Task: estimate the r²SCAN result for O bound to the Ti vacancy in tetragonal TiAl3 [I4/mmm, No. 139] (O coordination: 3 Al + 1 Ti).
Answer: shortest oxygen-aluminum distance 1.82 angstrom, shortest oxygen-titanium distance 2.22 angstrom, d(O–nearest occupied ideal Al site) 1.59 angstrom and distance from O to the nearest Ti vacancy 1.8 angstrom

Task: estimate the r²SCAN result for the fcc Al(111) / 8 O atoms per nm² / fcc Al(111) junction (listed from the bottom up, close-packed rows parallel, the two leads aligned) (remark: an idealized interface).
Answer: shortest oxygen-aluminum distance 1.86 angstrom

Q: What does r²SCAN give for the interstitially O-doped 31° (-5 -3 4)/(-3 2 1) asymmetric GB in theta-phase CuAl2 (position 63 in the MLIP stability order of 88 sites (most stable = 1), coverage of 0.91 solute atoms per nm²)?
A: The shortest oxygen-aluminum distance is 1.80 angstrom and the volume of the O solute's Voronoi cell is 10.6 Å^3.

Q: What does r²SCAN give for O occupying an interstitial site at the CsCl-type RuAl Σ5 (310)/[001] symmetric tilt grain boundary (3.55 solute atoms/nm²)?
A: The shortest oxygen-aluminum distance is 1.77 angstrom, the Bader charge on the oxygen solute is -1.75 e and the grain boundary expansion relative to the clean boundary, measured along the boundary normal is 0.21 angstrom.

Q: What does r²SCAN give for O bound to the Al vacancy in trigonal Ni2Al3 [P-3m1, No. 164] (lowest in energy of the symmetry-distinct Al sites, O–Al coordination number 3, one Ni atom shifted from Ni site to Al site)?
A: The shortest oxygen-aluminum distance is 1.77 angstrom and the off-centre distance of oxygen from the closest ideal nickel site (vacated) is 1.17 angstrom.

Task: estimate the r²SCAN result for O_i diffusion in tetragonal TiAl [P4/mmm, No. 123] (highest-energy transition state of (001) in-plane migration, O with 4 Al and 2 Ti neighbors) (remark: run without spin, though r2SCAN would give the crystal moments).
Answer: shortest oxygen-aluminum distance 1.89 angstrom, shortest oxygen-titanium distance 2.04 angstrom, shortest distance from O to any Al site of the undistorted host lattice 1.71 angstrom and site-to-site distance d for the O jump 1.99 angstrom

Q: What does r²SCAN give for O bound to the Mo vacancy in cubic Mo3Al [Pm-3n, No. 223] (O coordination: 1 Al + 3 Mo)?
A: The shortest oxygen-aluminum distance is 1.83 angstrom, the shortest oxygen-molybdenum distance is 2.07 angstrom and the off-centre distance of oxygen from the closest ideal molybdenum site (vacated) is 1.29 angstrom.

Q: What does r²SCAN give for O at the asymmetric 52.2° grain boundary (3 -4 0)/(2 -11 10) (Σ75) in CsCl-type NiAl (lowest arrangement found, 3.25 solute atoms per nm²) (remark: a lower structure may exist; may depend on the cell's size)?
A: The shortest oxygen-aluminum distance is 1.79 angstrom and the mean Voronoi volume of the oxygen solutes is 11.6 Å^3.